r2SCAN meta-GGA predicts that the (1 0 0) face of Ta2Hf2O9 [Ima2] has a γ_surf of 1.45 J m⁻². r2SCAN meta-GGA gives the (111) surface of KNaB2Te2O10 [C2] (remark: perhaps lowered by a distortion) a γ_surf of 0.48 J m⁻². r2SCAN meta-GGA predicts that the (0 1 1) face of ordered Sr0.5Ca0.5Cu2 [Imm2] has a γ_surf of 0.63 J m⁻². r2SCAN meta-GGA gives the (0 1 0) face of PaCuSr2O6 [P21/c] a γ_surf of 1.07 J m⁻².